Simulation summary

Within DFT (r2SCAN), CdCN2 in No. 166 is found to have a closest C–N contact distance of 1.23 Å and a closest Cd–N contact distance of 2.37 Å.

ilmenite-type NiTiO3 was studied in r²SCAN+U, where its closest Ti–O contact distance equals 1.87 Å and its closest Ni–O contact distance equals 2.05 Å.

Within DFT (r2SCAN), strontium fluorapatite (Sr5(PO4)3F) is found to have a closest P–O contact distance of 1.54 Å, a closest Sr–F contact distance of 2.41 Å and a closest Sr–O contact distance of 2.50 Å.

Zn8TeSe7 in No. 216 was studied in DFT (r2SCAN), where its closest Zn–Se contact distance equals 2.45 Å and its closest Zn–Te contact distance equals 2.58 Å.

Within r²SCAN+rVV10, La6Co2Ni in P-31m is found to have a closest La–Co contact distance of 2.74 Å and a closest La–Ni contact distance of 2.81 Å.

Within r²SCAN+rVV10, Ga2Sn3Cl8 in No. 12 is found to have a closest Sn–Cl contact distance of 2.62 Å and a closest Ga–Cl contact distance of 2.64 Å.

Within r²SCAN+rVV10, In(TeO3)Br in No. 14 is found to have a closest Te–O contact distance of 1.90 Å, a closest In–O contact distance of 2.12 Å and a closest In–Br contact distance of 2.72 Å.

LaAsOSe2 in No. 129 was studied in r²SCAN+rVV10, where its closest As–Se contact distance equals 2.35 Å and its closest La–O contact distance equals 2.36 Å.

Within r²SCAN+rVV10, TiTeS in R-3m is found to have a closest Ti–S contact distance of 2.40 Å and a closest Ti–Te contact distance of 2.79 Å.

Within r²SCAN+rVV10, Ag3SeI in No. 4 is found to have a closest Ag–Se contact distance of 2.60 Å and a closest Ag–I contact distance of 2.89 Å.

Within r²SCAN+rVV10, NiPdTe2 in No. 71 is found to have a closest Ni–Te contact distance of 2.54 Å and a closest Pd–Te contact distance of 2.67 Å.

Within DFT (r2SCAN), Sc12Ni6Ge in No. 204 is found to have a shortest Ni–Ni distance of 2.37 Å, a closest Sc–Ni contact distance of 2.43 Å and a closest Sc–Ge contact distance of 3.14 Å.

Within DFT (r2SCAN), Zr8N7 in No. 12 is found to have a closest Zr–N contact distance of 2.23 Å.

Within DFT (r2SCAN), CrRhSnO6 in No. 102 is found to have a closest Cr–O contact distance of 1.91 Å, a closest Rh–O contact distance of 1.95 Å and a closest Sn–O contact distance of 2.03 Å.

Within r²SCAN+rVV10, RbTlInCl3 in No. 12 is found to have a closest In–Cl contact distance of 2.73 Å, a closest Tl–Cl contact distance of 2.87 Å and a closest Rb–Cl contact distance of 3.21 Å.

Within DFT (r2SCAN), D024 TiNi3 is found to have a shortest Ni–Ni distance of 2.44 Å and a closest Ti–Ni contact distance of 2.52 Å.

Within r²SCAN+rVV10, BiSb3Te6 in Cm is found to have a closest Sb–Te contact distance of 2.95 Å and a closest Bi–Te contact distance of 3.07 Å.

tetragonal Ni12P5 was studied in DFT (r2SCAN), where its closest Ni–P contact distance equals 2.20 Å.

Within DFT (r2SCAN), bytízite (Cu3SbSe3) is found to have a closest Cu–Se contact distance of 2.39 Å and a closest Sb–Se contact distance of 2.61 Å.

Within r²SCAN+rVV10, AsTeBr in No. 156 is found to have a closest As–Te contact distance of 2.77 Å and a closest As–Br contact distance of 2.90 Å.

Within DFT (r2SCAN), orthorhombic Ca3AsN is found to have a closest Ca–N contact distance of 2.39 Å and a closest Ca–As contact distance of 3.06 Å.

Within r²SCAN+rVV10, K2AgAs3Se6 in No. 14 is found to have a closest As–Se contact distance of 2.33 Å, a closest Ag–Se contact distance of 2.63 Å and a closest K–Se contact distance of 3.32 Å.

Within r²SCAN+rVV10, HgGeBr4 in No. 12 is found to have a closest Ge–Br contact distance of 2.81 Å and a closest Hg–Br contact distance of 2.82 Å.

Pb4Zr3TiO12 in Cm was studied in DFT (r2SCAN), where its closest Ti–O contact distance equals 1.81 Å, its closest Zr–O contact distance equals 2.02 Å and its closest Pb–O contact distance equals 2.38 Å.

Within DFT (r2SCAN), SnV2O7 in No. 205 is found to have a closest V–O contact distance of 1.68 Å and a closest Sn–O contact distance of 2.03 Å.

rhombohedral Bi2Te3 in No. 166 was studied in r²SCAN+rVV10, where its closest Bi–Te contact distance equals 3.06 Å.

Within DFT (r2SCAN), MnOF2 in P21/c is found to have a shortest O–O distance of 1.27 Å and a closest Mn–F contact distance of 1.96 Å.

ZrNi2Si2 in No. 139 was studied in DFT (r2SCAN), where its closest Ni–Si contact distance equals 2.25 Å and its closest Zr–Si contact distance equals 2.90 Å.

SrSb2 in No. 11 was studied in r²SCAN+rVV10, where its shortest Sb–Sb distance equals 2.90 Å and its closest Sr–Sb contact distance equals 3.39 Å.

Within DFT (r2SCAN), Sr4Ti4O11 in Amm2 is found to have a closest Ti–O contact distance of 1.89 Å and a closest Sr–O contact distance of 2.66 Å.

Within r²SCAN+rVV10, CoSc7Br12 in No. 148 is found to have a closest Co–Sc contact distance of 2.39 Å and a closest Sc–Br contact distance of 2.66 Å.

Pr3AsS5Cl2 in No. 9 was studied in DFT (r2SCAN), where its closest As–S contact distance equals 2.27 Å, its closest Pr–S contact distance equals 2.81 Å and its closest Pr–Cl contact distance equals 2.88 Å.